| Formula | Symmetry | Method | Result |
|---|---|---|---|
| Mo₄STe₇ | P3m1 | rVV10 | lowest optical phonon at the zone centre (negative if imaginary) 15.18 cm⁻¹ |
| BaCuSi₂ | R3̄m | GGA-PBEsol | lowest optical phonon at the zone centre (negative if imaginary) 101.0 cm⁻¹; resistivity from phonons at 300 K (in the basal plane) 29.10 μΩ cm; resistivity from phonons at 300 K (along c) 55.10 μΩ cm; electron-phonon coupling constant λ 0.546; electrons' mean free path at 300 K 6.210 nm |